Calculated properties

- amorphous ternary oxide containing gallium and zinc in a mole ratio of 5 to 1, O atom (bonded to 2 Ga and 1 Zn; 3.98 Å from the defect) at an O vacancy (charge +2; the missing O was bonded to 2 Ga and 1 Zn; nearest metals Zn at 2.2 Å, Ga at 2.4 Å, Ga at 2.9 Å, Zn at 3.3 Å and Ga at 3.3 Å): r²SCAN (remark: such values missed their lab check; a learned potential made the glass; includes a lasting rearrangement of the glass) ¹⁷O quadrupole coupling constant (C_Q) 4.65 MHz, electric field gradient asymmetry parameter 0.86
- interstitial hydrogen in amorphous indium silicon zinc oxide (In:Si:Zn = 3:1:2): HSE06 (remark: a learned potential made the glass; not checked against measurements) σ_sites of the minimum single-hop proton hopping barrier to another O, q = +1 0.24 eV